formula & symmetry & method & result \\
\hline
Dy-123 (DyBCO) & - & DFT-r2SCAN & number of 2p electrons per oxygen atom in filled states 5.1; centre of gravity of the occupied O 2p states with respect to the Fermi energy -2.71 eV \\
Fr₂Al₂Sb₂O₇ & P3̄m1, No. 164 & DFT-r2SCAN & number of 2p electrons per oxygen atom in filled states 5.2; centroid of the occupied O 2p PDOS (E_VBM = 0) -2.06 eV \\
SrZnSi & C2/m & DFT-r2SCAN & number of 3d electrons per zinc atom in filled states 10; centre of gravity of the occupied Zn 3d states with respect to the Fermi energy -7.81 eV; number of 3p electrons per silicon atom in filled states 3.8; centre of gravity of the occupied Si 3p states with respect to the Fermi energy -2.92 eV \\
actinium platinum silicide (AcPt₂Si₂) & P4/nmm, No. 129 & DFT-r2SCAN & number of 3p electrons per silicon atom in filled states 2.7; centre of gravity of the occupied Si 3p states with respect to the Fermi energy -3.87 eV \\
zinc gallium aluminum arsenide (ZnGa₂AlAs₄) & I4̄2m, No. 121 & DFT-r2SCAN & number of 3d electrons per zinc atom in filled states 10; centre of gravity of the occupied Zn 3d states with respect to the Fermi energy -6.53 eV; number of 4s electrons per gallium atom in filled states 1.1; centre of gravity of the occupied Ga 4s states with respect to the Fermi energy -6.57 eV; number of 4p electrons per gallium atom in filled states 1.8; number of 3p electrons per aluminum atom in filled states 1.8 \\
RbK₄I₄Br & I4/m, No. 87 & r2SCAN+rVV10 & number of 4p electrons per bromine atom in filled states 5.8; centroid of the occupied Br 4p PDOS (E_VBM = 0) -1.00 eV \\
intermetallic Zr₉Mo₄Ru & P6₃/mmc, No. 194 & DFT-r2SCAN & number of 4d electrons per zirconium atom in filled states 3.0; centre of gravity of the occupied Zr 4d states with respect to the Fermi energy -1.64 eV; number of 4d electrons per molybdenum atom in filled states 5.3; centre of gravity of the occupied Mo 4d states with respect to the Fermi energy -2.01 eV; number of 4d electrons per ruthenium atom in filled states 7.5; centre of gravity of the occupied Ru 4d states with respect to the Fermi energy -2.80 eV \\
sodium bismuth sulfide & R3̄m, No. 166 & DFT-r2SCAN & number of 6s electrons per bismuth atom in filled states 2.0; centroid of the occupied Bi 6s PDOS (E_VBM = 0) -9.58 eV; number of 6p electrons per bismuth atom in filled states 2.1; number of 3p electrons per sulfur atom in filled states 4.9; centroid of the occupied S 3p PDOS (E_VBM = 0) -1.84 eV \\
α-osmium tetraphosphide & P2₁/c, No. 14 & DFT-r2SCAN & number of 5d electrons per osmium atom in filled states 7.2; centroid of the occupied Os 5d PDOS (E_VBM = 0) -2.53 eV; number of 3p electrons per phosphorus atom in filled states 3.4; centroid of the occupied P 3p PDOS (E_VBM = 0) -4.75 eV \\
rubidium lutetium fluoride (RbLuF₄) & Cmcm, No. 63 & DFT-r2SCAN & number of 4p electrons per rubidium atom in filled states 6.0; centroid of the occupied Rb 4p PDOS (E_VBM = 0) -7.28 eV; number of 5d electrons per lutetium atom in filled states 1.0; centroid of the occupied Lu 5d PDOS (E_VBM = 0) -2.82 eV; number of 4f electrons per lutetium atom in filled states 14; centroid of the occupied Lu 4f PDOS (E_VBM = 0) -0.56 eV \\
magnesium chromium boride (MgCrB₄) & I4̄m2, No. 119 & DFT-r2SCAN & number of 3d electrons per chromium atom in filled states 5.1; centre of gravity of the occupied Cr 3d states with respect to the Fermi energy -2.53 eV; number of 2p electrons per boron atom in filled states 2.7; centre of gravity of the occupied B 2p states with respect to the Fermi energy -4.98 eV \\
La4Ag3Sn & I4/mmm & DFT-r2SCAN & number of 5d electrons per lanthanum atom in filled states 2.2; centre of gravity of the occupied La 5d states with respect to the Fermi energy -1.74 eV; number of 4f electrons per lanthanum atom in filled states 0.1; centre of gravity of the occupied La 4f states with respect to the Fermi energy -1.40 eV; number of 4d electrons per silver atom in filled states 9.7; centre of gravity of the occupied Ag 4d states with respect to the Fermi energy -4.95 eV \\
La2Rh5Zn2Sn & P4/mbm & DFT-r2SCAN & number of 5d electrons per lanthanum atom in filled states 2.3; centre of gravity of the occupied La 5d states with respect to the Fermi energy -2.80 eV; number of 4f electrons per lanthanum atom in filled states 0.3; centre of gravity of the occupied La 4f states with respect to the Fermi energy -1.79 eV; number of 4d electrons per rhodium atom in filled states 8.5; centre of gravity of the occupied Rh 4d states with respect to the Fermi energy -2.06 eV \\
BaY₂AgAu₂In₃ & Amm2, No. 38 & DFT-r2SCAN & number of 5p electrons per barium atom in filled states 5.9; centre of gravity of the occupied Ba 5p states with respect to the Fermi energy -13.46 eV; number of 4d electrons per yttrium atom in filled states 2.0; centre of gravity of the occupied Y 4d states with respect to the Fermi energy -2.37 eV; number of 4d electrons per silver atom in filled states 9.7; centre of gravity of the occupied Ag 4d states with respect to the Fermi energy -5.40 eV \\
La4Ni2GaGe4 & C2/m & DFT-r2SCAN & number of 4s electrons per gallium atom in filled states 1.2; centre of gravity of the occupied Ga 4s states with respect to the Fermi energy -5.85 eV; number of 4p electrons per gallium atom in filled states 1.9; centre of gravity of the occupied Ga 4p states with respect to the Fermi energy -1.76 eV; number of 4s electrons per germanium atom in filled states 1.4; centre of gravity of the occupied Ge 4s states with respect to the Fermi energy -8.44 eV \\
potassium protactinium titanium oxide (KPaTiO₅) & C2/c, No. 15 & DFT-r2SCAN & number of 3p electrons per potassium atom in filled states 6.0; centroid of the occupied K 3p PDOS (E_VBM = 0) -11.08 eV; number of 6d electrons per protactinium atom in filled states 1.6; centroid of the occupied Pa 6d PDOS (E_VBM = 0) -2.77 eV; number of 5f electrons per protactinium atom in filled states 1.5; centroid of the occupied Pa 5f PDOS (E_VBM = 0) -1.60 eV \\
LaIrPO & P4/nmm, No. 129 & DFT-r2SCAN & number of 5d electrons per lanthanum atom in filled states 1.4; centre of gravity of the occupied La 5d states with respect to the Fermi energy -4.55 eV; number of 4f electrons per lanthanum atom in filled states 0.2; centre of gravity of the occupied La 4f states with respect to the Fermi energy -3.58 eV; number of 5d electrons per iridium atom in filled states 7.8; centre of gravity of the occupied Ir 5d states with respect to the Fermi energy -4.32 eV \\
manganese germanide (Mn₁₃Ge₂) & P1̄, No. 2 & DFT-r2SCAN & number of 3d electrons per manganese atom in filled states 5.6; centre of gravity of the occupied Mn 3d states with respect to the Fermi energy -3.51 eV; number of 4s electrons per germanium atom in filled states 1.6; centre of gravity of the occupied Ge 4s states with respect to the Fermi energy -9.29 eV; number of 4p electrons per germanium atom in filled states 3.6; centre of gravity of the occupied Ge 4p states with respect to the Fermi energy -3.84 eV \\
BaTcH9 & P63/mmc & DFT-r2SCAN & number of 5p electrons per barium atom in filled states 6.0; centroid of the occupied Ba 5p PDOS (E_VBM = 0) -10.98 eV; number of 4d electrons per technetium atom in filled states 6.1; centroid of the occupied Tc 4d PDOS (E_VBM = 0) -1.82 eV; number of 1s electrons per hydrogen atom in filled states 1.2; centroid of the occupied H 1s PDOS (E_VBM = 0) -1.77 eV \\
Nb₄C₂BiAs & P6̄m2, No. 187 & DFT-r2SCAN & number of 6p electrons per bismuth atom in filled states 3.3; centre of gravity of the occupied Bi 6p states with respect to the Fermi energy -3.83 eV; number of 4s electrons per arsenic atom in filled states 1.5; centre of gravity of the occupied As 4s states with respect to the Fermi energy -11.88 eV; number of 4p electrons per arsenic atom in filled states 3.6; centre of gravity of the occupied As 4p states with respect to the Fermi energy -3.95 eV \\
calcium lead titanium oxide (Ca₃PbTi₄O₁₂) & Pm, No. 6 & DFT-r2SCAN & number of 2p electrons per oxygen atom in filled states 5.0; centroid of the occupied O 2p PDOS (E_VBM = 0) -2.78 eV \\
ScNi2Si3 & I4/mmm & DFT-r2SCAN & number of 3d electrons per scandium atom in filled states 1.9; centre of gravity of the occupied Sc 3d states with respect to the Fermi energy -2.24 eV; number of 3d electrons per nickel atom in filled states 8.9; centre of gravity of the occupied Ni 3d states with respect to the Fermi energy -2.77 eV; number of 3p electrons per silicon atom in filled states 3.0; centre of gravity of the occupied Si 3p states with respect to the Fermi energy -3.97 eV \\
cesium barium iodide (CsBa₂I₅) & Immm, No. 71 & r2SCAN+rVV10 & number of 5p electrons per cesium atom in filled states 6.0; centroid of the occupied Cs 5p PDOS (E_VBM = 0) -7.87 eV; number of 5p electrons per barium atom in filled states 6.0; centroid of the occupied Ba 5p PDOS (E_VBM = 0) -12.37 eV; number of 5p electrons per iodine atom in filled states 5.7; centroid of the occupied I 5p PDOS (E_VBM = 0) -1.37 eV \\
Cu2FeCrO4 & P-3m1 & r2SCAN+U & number of 3d electrons per copper atom in filled states 9.6; centroid of the occupied Cu 3d PDOS (E_VBM = 0) -1.57 eV; number of 3d electrons per iron atom in filled states 5.7; centroid of the occupied Fe 3d PDOS (E_VBM = 0) -6.87 eV; number of 3d electrons per chromium atom in filled states 4.1; centroid of the occupied Cr 3d PDOS (E_VBM = 0) -2.95 eV \\